First-principles data

gaseous Ge(iPr)Cl2, name: dichloro(isopropyl)germanium by ωB97M-V//ωB97X-D3(BJ) (remark: not checked against measurements) -> ionization energy (adiabatic) 7.44 eV
gaseous GeFCl, name: chlorofluorogermylene by B2GP-PLYP-D3(BJ)//ωB97X-D3(BJ) (remark: not checked against measurements) -> ionization energy (adiabatic) 10.69 eV, VEA 0.85 eV, electron affinity E(optimized neutral) − E(optimized anion) 1.10 eV, anion vertical detachment energy 1.29 eV
gaseous ZnMeEt, name: ethyl(methyl)zinc by ωB97M-V//ωB97X-D3(BJ) (remark: not checked against measurements) -> ionization energy (adiabatic) 8.47 eV
gaseous [AlI3]2, name: aluminium triiodide dimer by r2SCAN-D4//ωB97X-D3(BJ) (remark: not checked against measurements) -> IE_ad (rearranged cation structure) 8.35 eV, VEA 0.91 eV, adiabatic EA (anion rearranges during geometry optimization) 2.45 eV, VDE of the rearranged anion 4.16 eV
gaseous PtCl4, name: platinum tetrachloride by B2GP-PLYP-D3(BJ)//ωB97X-D3(BJ) (remark: not checked against measurements; a ground state's spin is unsure) -> IE_ad (rearranged cation structure) 10.64 eV
gaseous TaI5, name: tantalum pentaiodide by ωB97M-V//ωB97X-D3(BJ) (remark: not checked against measurements) -> IE_ad (rearranged cation structure) 8.25 eV, electron affinity E(optimized neutral) − E(optimized anion) 3.35 eV
gaseous CoOI2, name: diiodooxocobalt by r2SCAN-D4//ωB97X-D3(BJ) (remark: not checked against measurements; a ground state's spin is unsure; an electronic state is unsure) -> IE_ad (rearranged cation structure) 8.84 eV, electron affinity E(optimized neutral) − E(optimized anion) 4.46 eV
gaseous BClBr, name: bromochloroboron by r2SCAN-D4//ωB97X-D3(BJ) -> ionization energy (adiabatic) 7.36 eV
gaseous SiH3F, name: fluorosilane by CCSD(T)//ωB97X-D3(BJ) (remark: not checked against measurements) -> adiabatic ionization energy (AIE) with the cation as a loose complex of fragments 11.22 eV
gaseous AcOMe, name: methyl acetate by r2SCAN-D4//ωB97X-D3(BJ) -> ionization energy (adiabatic) 9.84 eV
gaseous CrBr4, name: chromium tetrabromide by PBE0-D3(BJ)//ωB97X-D3(BJ) (remark: not checked against measurements; a ground state's spin is unsure) -> ionization energy (adiabatic) 9.75 eV
gaseous BBr2(CO), name: dibromo(carbonyl)boron by ωB97M-V//ωB97X-D3(BJ) (remark: not checked against measurements) -> ionization energy (adiabatic) 7.86 eV
gaseous CBr3, name: tribromomethyl radical by ωB97M-V//ωB97X-D3(BJ) -> ionization energy (adiabatic) 7.78 eV
gaseous PFCl2, name: dichlorofluorophosphine by PBE0-D3(BJ)//ωB97X-D3(BJ) (remark: not checked against measurements) -> ionization energy (adiabatic) 9.99 eV, electron affinity E(optimized neutral) − E(optimized anion) 1.19 eV, anion vertical detachment energy 3.63 eV
gaseous Si3Cl8, name: octachlorotrisilane by r2SCAN-D4//ωB97X-D3(BJ) -> ionization energy (adiabatic) 9.05 eV
gaseous P2, name: diphosphorus by ωB97M-V//ωB97X-D3(BJ) (remark: not checked against measurements) -> ionization energy (adiabatic) 10.23 eV, VEA 0.39 eV, electron affinity E(optimized neutral) − E(optimized anion) 0.53 eV, anion vertical detachment energy 0.64 eV
gaseous WF3, name: tungsten trifluoride by r2SCAN-D4//ωB97X-D3(BJ) (remark: not checked against measurements; includes a large, rough spin-orbit shift; a ground state's spin is unsure) -> ionization energy (adiabatic) 8.28 eV
gaseous RuBr2, name: ruthenium dibromide by r2SCAN-D4//ωB97X-D3(BJ) (remark: not checked against measurements; a ground state's spin is unsure) -> ionization energy (adiabatic) 9.03 eV
gaseous Fe(CO)3(NCMe), name: (acetonitrile)tricarbonyliron by PBE0-D3(BJ)//ωB97X-D3(BJ) (remark: not checked against measurements; a ground state's spin is unsure) -> ionization energy (adiabatic) 6.27 eV
gaseous CuH2, name: copper dihydride by B2GP-PLYP-D3(BJ)//ωB97X-D3(BJ) (remark: not checked against measurements; the double hybrid and the other functionals disagree) -> IE_ad (rearranged cation structure) 5.95 eV, VEA 2.29 eV, electron affinity E(optimized neutral) − E(optimized anion) 3.16 eV
gaseous RuO2I2, name: diiododioxoruthenium by r2SCAN-D4//ωB97X-D3(BJ) (remark: not checked against measurements) -> IE_ad (rearranged cation structure) 9.14 eV, electron affinity E(optimized neutral) − E(optimized anion) 3.17 eV
gaseous CuCp(NMe3), name: (cyclopentadienyl)(trimethylamine)copper by ωB97M-V//ωB97X-D3(BJ) (remark: not checked against measurements) -> ionization energy (adiabatic) 6.68 eV
gaseous Ru(EtCp), name: (ethylcyclopentadienyl)ruthenium by B2GP-PLYP-D3(BJ)//ωB97X-D3(BJ) (remark: not checked against measurements) -> ionization energy (adiabatic) 5.38 eV, VEA 0.48 eV
gaseous WO(OMe), name: methoxooxotungsten by PBE0-D3(BJ)//ωB97X-D3(BJ) (remark: not checked against measurements; a ground state's spin is unsure) -> ionization energy (adiabatic) 7.74 eV, electron affinity E(optimized neutral) − E(optimized anion) 1.21 eV, anion vertical detachment energy 1.31 eV
gaseous Co(O)H2, name: dihydridooxocobalt by B2GP-PLYP-D3(BJ)//ωB97X-D3(BJ) (remark: not checked against measurements; the double hybrid and the other functionals disagree; spin-contaminated; a species has a lower, rearranged form; the neutral has a lower form) -> IE_ad (rearranged cation structure) 3.13 eV, VEA 3.32 eV
gaseous Ga(NHMe)3, name: tris(methylamido)gallium by PBE0-D3(BJ)//ωB97X-D3(BJ) (remark: not checked against measurements) -> ionization energy (adiabatic) 7.68 eV
gaseous Rh(NH2)2, name: diamidorhodium by B2GP-PLYP-D3(BJ)//ωB97X-D3(BJ) (remark: not checked against measurements; a ground state's spin is unsure) -> ionization energy (adiabatic) 7.95 eV, electron affinity E(optimized neutral) − E(optimized anion) 1.23 eV
gaseous MoCl4(OEt), name: tetrachloro(ethoxo)molybdenum by B2GP-PLYP-D3(BJ)//ωB97X-D3(BJ) (remark: not checked against measurements; the ion is at best metastable) -> ionization energy (adiabatic) 8.15 eV
gaseous RuH2(PF3)4, name: dihydridotetrakis(trifluorophosphine)ruthenium by B2GP-PLYP-D3(BJ)//ωB97X-D3(BJ) (remark: not checked against measurements) -> ionization energy (adiabatic) 9.21 eV, electron affinity E(optimized neutral) − E(optimized anion) 0.72 eV, anion vertical detachment energy 3.64 eV
gaseous PdI, name: palladium monoiodide by B2GP-PLYP-D3(BJ)//ωB97X-D3(BJ) (remark: not checked against measurements; includes a large, rough spin-orbit shift; a ground state's spin is unsure) -> ionization energy (adiabatic) 8.68 eV
gaseous ReI5, name: rhenium pentaiodide by PBE0-D3(BJ)//ωB97X-D3(BJ) (remark: not checked against measurements; a ground state's spin is unsure) -> IE_ad (rearranged cation structure) 8.13 eV
gaseous AlMe(iPr), name: isopropyl(methyl)aluminium by PBE0-D3(BJ)//ωB97X-D3(BJ) -> ionization energy (adiabatic) 6.08 eV